DFT results

Formula & System & Theory & Remark & Electric quadrupole coupling constant C_Q of the O-17 nucleus [MHz] \\
\hline
amorphous In-Zn oxide (In:Zn = 1:1) & O atom (bonded to 3 In and 1 Zn; 2.92 Å from the defect) at an O vacancy holding one H (charge +1; as H on metal; the missing O was bonded to 2 In and 2 Zn; nearest metals Zn at 1.9 Å, In at 2.1 Å, In at 2.2 Å, Zn at 2.3 Å and Zn at 3.0 Å) & HSE06 on r²SCAN geometries & such values missed their lab check; a learned potential made the glass & -2.07 \\